1. Sr2V2O4(SeO3)3 in P2_1/c: DFT-r2SCAN mean Bader charge (Sr) 1.71 e, mean Bader charge (V) 2.27 e, mean Bader charge (Se) 2.09 e, mean Bader charge (O) -1.09 e
2. TlY(AsO4)2 in I-4m2: DFT-r2SCAN distance to the next valence band 0.05 eV
3. La2Pd3AuSi4 in P-4m2: DFT-r2SCAN states at the Fermi level 0.40 per eV per atom
4. ScMgPd2Ga2 in P-3m1: DFT-r2SCAN mean Bader basin volume (Sc) 11.3 Å³, mean Bader basin volume (Mg) 5.8 Å³, mean Bader basin volume (Pd) 23.8 Å³, mean Bader basin volume (Ga) 17.9 Å³
5. Pd7BiP2 in I4/mmm: DFT-r2SCAN states at the Fermi level 0.49 per eV per atom
6. Sr2Zn17 in R-3m: DFT-r2SCAN mean Bader charge (Sr) 1.30 e, mean Bader charge (Zn) -0.15 e
7. KV2SbO8 in C2/m: DFT-HSE06 calculated least direct gap 4.65 eV, calculated band gap with spin-orbit coupling 4.35 eV, calculated least direct gap with spin-orbit coupling 4.65 eV
8. MnAu6Al2 in C2/m: DFT-r2SCAN states at the Fermi level 0.25 per eV per atom
9. NiSn(SO4)2 in C2/m: r2SCAN+U mean Bader basin volume (Ni) 8.7 Å³, mean Bader basin volume (Sn) 20.1 Å³, mean Bader basin volume (S) 3.5 Å³, mean Bader basin volume (O) 14.5 Å³
10. C22H24O6S2 in P-1: r2SCAN+rVV10 elastic constant (C44) 5.2 GPa, elastic constant (C55) 6.3 GPa, elastic constant (C66) 7.4 GPa, elastic constant (C14) -1.9 GPa, elastic constant (C15) -0.4 GPa, elastic constant (C16) -1.0 GPa
11. Mg4GeSi in P4/mmm: DFT-r2SCAN electron density of states mass 0.27 m_e, effective density of conduction states at 300 K 3.4e+18 per cm³, distance to the next conduction band 0.21 eV, hole mass 0.38 m_e, hole density of states mass 1.8 m_e, effective density of valence states at 300 K 6.2e+19 per cm³
12. Na5MoO4N in Cmcm: DFT-r2SCAN quadrupole coupling size (O) 2.50 MHz, highest NQR line (O) 0.739 MHz, field gradient Vzz (N) -2.07 ×10²¹ V/m², field gradient's asymmetry (N) 0.42, quadrupole coupling size (N) 1.02 MHz, highest NQR line (N) 0.875 MHz
13. CuPtCl4 in C2/c: r2SCAN+rVV10 formation energy -0.65 eV/atom
14. GaSeBr7 in Pc: r2SCAN+rVV10 electrons per atom (filled shells, Ga 4s) 1.0, band centre from the valence band top (filled shells, Ga 4s) -7.00 eV, electrons per atom (filled shells, Ga 4p) 1.6, electrons per atom (filled shells, Se 4p) 3.3, electrons per atom (filled shells, Br 4p) 5.2, band centre from the valence band top (filled shells, Br 4p) -1.40 eV
15. Cu6FeO8 in Fm-3m: DFT-r2SCAN mean spins with what they induce (Fe) 3.98 μB
16. Y10Sn3Sb3 in P-62m: DFT-r2SCAN permittivity at 633 nm (ε1) 3.4, permittivity at 633 nm (ε2) 16
17. C2H6ClNO4S2 in P2_1/c: r2SCAN+rVV10 nearest neighbours (C–H) 1.09 Å, nearest neighbours (O–S) 1.43 Å, nearest neighbours (N–S) 1.71 Å, nearest neighbours (N–Cl) 1.72 Å
18. Cr2Pt9Sb in P4/mmm: DFT-r2SCAN magnetisation 0.41 T, spin polarisation at Fermi level 46 %
19. γs-Li2FeSiO4: r2SCAN+U electrons per atom (filled shells, Fe 3d) 6.2, band centre from the valence band top (filled shells, Fe 3d) -3.26 eV, electrons per atom (filled shells, Si 3p) 0.9, band centre from the valence band top (filled shells, Si 3p) -5.53 eV, electrons per atom (filled shells, O 2p) 5.3, band centre from the valence band top (filled shells, O 2p) -3.97 eV
20. Sc8IrCu2 in C2/m: DFT-r2SCAN mean Bader basin volume (Sc) 14.1 Å³, mean Bader basin volume (Ir) 42.6 Å³, mean Bader basin volume (Cu) 33.6 Å³
21. Sr5SnSe6 in C2/m: r2SCAN+rVV10 elastic constant (C46) 13.8 GPa
22. V6O13 in Cm: DFT-HSE06 sizes of the largest moments within atomic spheres (V) 0.99 μB, sizes of the largest moments within atomic spheres (O) 0.14 μB
23. Sr3Ce2ZrAs6 in C2/m: r2SCAN+rVV10 electrons per atom (filled shells, As 4p) 4.1, band centre from the valence band top (filled shells, As 4p) -1.54 eV
24. Ba3Pd4Zn4 in I-43m: DFT-r2SCAN reflectance (450 nm) 44 %, reflectance (550 nm) 46 %, reflectance (633 nm) 43 %, reflectance (650 nm) 43 %